rev-vdW-DF2 run on OOH adsorbate on Pt(111) (remark: some starts fell apart, so it may be short-lived) finished: shortest O-Pt distance (adsorbate O, surface Pt) = 2.00 Å, O–O bond length in the adsorbate = 1.49 Å, d(O–H) in the adsorbate = 0.99 Å
DFT (PBEsol) run on 5-atom copper cluster adsorbed on the hydrogen-passivated Si0.5Ge0.5(100)-(2×1) surface (one H on every dimer atom), lowest form found, unreacted with the surface (remark: the same calculation in r2SCAN+rVV10 missed its lab check; an atom lies within the surface; includes the cost of raising sunken adatoms to the surface; rests on an intact structure that is metastable against reacting with the surface) finished: −E_form per atom of the adsorbed cluster, relative to isolated adatoms (positive = stable) = 0.54 eV, detachment energy of one atom to an isolated adatom = 0.84 eV